Ag<sub>2</sub>InSnSb<sub>2</sub> (R3m)
functional: BEEF-vdW
density of states within about 0.2 eV of the Fermi level: 0.457 states/eV per atom

InSbS<sub>3</sub> (Pmn2<sub>1</sub>)
functional: PET-OMAD-S+D3(BJ) (machine-learned potential)
shear modulus (Hill average): 13.67 GPa
Young's modulus (Hill average): 35.59 GPa
Poisson's ratio (Hill average): 0.302

Ta<sub>3</sub>GaC<sub>2</sub> (P6<sub>3</sub>/mmc)
functional: PET-OMAD-S (machine-learned potential)
volume: 13.0 Å³/atom

Mg2Cd4SeSTe4 (Cm)
functional: optB86b-vdW
remark: doubtful: it includes the strain energy of another functional's geometry
energy of formation: -0.65 eV/atom

Hf2ZrRh (P4/mmm)
functional: PBEsol+DMFT
largest lasting moment of a d shell in the paramagnet: 0.069 μB
largest instantaneous moment of a d shell: 1.231 μB
mass enhancement of the quasiparticles: 1.026

CaAg<sub>2</sub>S<sub>4</sub> (I4<sub>1</sub>/a)
functional: WC
volume: 20.6 Å³/atom

SrAg2Se2 (I4/mmm), on the lattice of SrAg2Te2
functional: HSE06
theoretical band gap: 0.88 eV

GaAlB<sub>2</sub>Sb<sub>4</sub> (Pmm2), +3% (001) biaxial strain, out-of-plane dimension fixed
functional: r2SCAN
lowest optical phonon at the zone centre (negative if imaginary): 71.63 cm⁻¹

Ca<sub>4</sub>H<sub>6</sub>BrCl (C2/m), under biaxial strain of +0.75% in the (010) plane
functional: DD-RSH-CAM
theoretical band gap: 3.43 eV

Na2ScAsS4 (P2/m)
functional: r2SCAN
hole mass (harmonic mean over directions): 0.451 m_e

SbNbO<sub>4</sub> (Cmc2<sub>1</sub>)
functional: HSE06
lattice constant a: 3.912 Å
lattice constant b: 14.71 Å
lattice constant c: 5.823 Å
density: 5.525 g/cm³
mean distance to the nearest neighbour: 1.938 Å
shortest distance from Sb to its first shell of neighbours: 1.995 Å
experimental value: SbNbO4 (stibiocolumbite, Pna21): density 5.68 g/cm³

GaAsO<sub>3</sub> (R3m)
functional: r2SCAN
hole mass (harmonic mean over directions): 1.617 m_e